formula & symmetry & system & method & calculated E$_{g}$ [eV] \\
\hline
orthorhombic Al$_{2}$N$_{5}$Sc$_{3}$ & Immm, #71 & (0 1 0) facet, 6.6-Å-thick slab & WC & 0.84 \\